DFT results

formula & symmetry & case & theory & vacuum work function [eV] \\
\hline
trigonal MoTiC & #156 & (11-20) facet, 6.0 Å thick layer & r2SCAN+rVV10 & 3.59 \\
rhombohedral Ti$_{3}$WC$_{4}$ & #166 & (11-20) facet, 6.1 Å thick layer & DFT-PBEsol & 3.96 \\